Computed values

crystal & symmetry & system & theory & result & observed \\
\hline
tistarite (dititanium trioxide) & - & (0001) surface, 4.6 Å film & DFT (PBEsol) & work function 3.34 eV & Ti2O3 (R-3c): work function 3.9 eV (single crystal, (10-12) face, UHV cleaved) \\
Al2Cu & C2/m & (100) surface, 4.0 Å film & DFT-LDA & calculated energy gap 0.00 eV & bulk Al2Cu (Al2Cu type, I4/mcm): band gap 0 eV (a metal, no gap) \\